DFT results

When MoSTe (R3m) (+1.2% biaxial strain parallel to (0001)) is calculated with PET-OMat-S+D3(BJ) (machine-learned potential), the lowest zone-center optical phonon frequency (negative if imaginary) is 169.2 cm-1.
We ran DFT-PBE on In2GaSb3 (C2221) and found that its ΔE vs. I-4m2 order is -5.926 meV/atom.
We ran DFT-PBE on silver zinc tin sulfide (I-42m) (shear strain of +3.6% between the [110] and [001] directions) and found that its ⟨d_NN⟩ is 2.434 Å, its d_min(Sn–first shell) is 2.451 Å and its longest Sn–neighbour distance in the first coordination sphere is 2.464 Å.
We ran mBJ on Mg3ZnS2Se2 (P3m1) (on the lattice of Cd3ZnS2Se2) and found that its hole effective mass m_h* harmonically averaged over directions is 0.827 m_0.
When GeSi4C5 (I-4m2) is calculated with GFN1-xTB (tight binding), the compression modulus is 197 GPa.
We ran DFT-PBE on NaLiSb2Se4 (Pmm2) (-1% [001] uniaxial strain) and found that its strain energy is 0.211 meV/atom and its uniaxial stress (+ tensile, − compressive) is -0.275 GPa.
We ran DFT-PBE on CsLiPb2Cl6 (P4/mmm) (at 4.5 GPa) and found that its calculated E_gap is 2.0 eV.
We ran DFT-PBE on indium (C2/m) and found that its shortest distance between indium and a neighbouring atom is 3.208 Å.
We ran DFT-PBE on HfGeSiN4 (Cm) and found that its mean atomic volume is 11 Å^3/atom.
We ran MACE-MPA-0 (machine-learned potential) on Mn3Cu3SbP2 (P-6) (remark: not the ground state; without LO-TO splitting) and found that its highest phonon wavenumber at q = 0 (without LO–TO splitting) is 294 cm-1.
When orthorhombic ruthenium diboride (+2.4% biaxial strain parallel to (001)) is calculated with DFT-r2SCAN, the N(E) within ~0.2 eV of E_F is 0.191 states/eV per atom, the strain energy is 19.20 meV/atom and the mean in-plane normal stress in the tension-positive convention is 13.69 GPa.
When Li2AuSn (F-43m) (under 6 GPa pressure) is calculated with SCAN, the N(E) within ~0.2 eV of E_F is 0.221 states/eV per atom and the mean magnitude of the group velocity on the Fermi surface is 11.49 10⁵ m/s.
We ran DFT-PBEsol on Ti3CN2 (C2/m) and found that its formation enthalpy is -1.6 eV/atom.
We ran PBE0 on Ga2AlSbAs2 (P3m1) and found that its calculated E_g (direct) is 1.176 eV.
We ran DFT-PBEsol on delta-hafnium mononitride (remark: without LO-TO splitting) and found that its highest phonon wavenumber at q = 0 (without LO–TO splitting) is 510 cm-1.
We ran DFT-PBE on LiBaBiTeO6 (F-43m) and found that its formation enthalpy is -1.6 eV/atom.
We ran MACE-MPA-0 (machine-learned potential) on NbCo2Cu (P3m1) and found that its lowest zone-center optical phonon frequency (negative if imaginary) is 71.79 cm-1.
We ran MACE-MPA-0 (machine-learned potential) on Ir4GeSi (R-3m) and found that its compression modulus is 235 GPa.
We ran MACE-MPA-0 (machine-learned potential) on Mo3CrN4 (P-3m1) (-1.6% [1-100] uniaxial strain) and found that its mean atomic volume is 10 Å^3/atom.
When PtPd2GaAl2 (Cmmm) is calculated with DFT-PBE, the N(E_F) is 0.317 states/eV per atom.
When TiGe2O6 (C2) (+3% uniaxial deformation along [001], cell otherwise fixed) is calculated with PET-MAD-S 1.6 (machine-learned potential), the strain energy is 2.532 meV/atom and the uniaxial stress (+ tensile, − compressive) is 1.722 GPa.
We ran DFT-r2SCAN on W5Mo2N7 (P-6m2) (under 6 GPa pressure) and found that its mean atomic volume is 10 Å^3/atom.
We ran DFT-r2SCAN on Hf3Zr3Al6C10 (P3m1) (+4.5% biaxial strain parallel to (11-20)) and found that its N(E) within ~0.4 eV of E_F is 0.089 states/eV per atom and its mean in-plane normal stress in the tension-positive convention is 17.61 GPa.
We ran MS2 on K2InBO4 (F-43m) and found that its mean atomic volume is 16 Å^3/atom.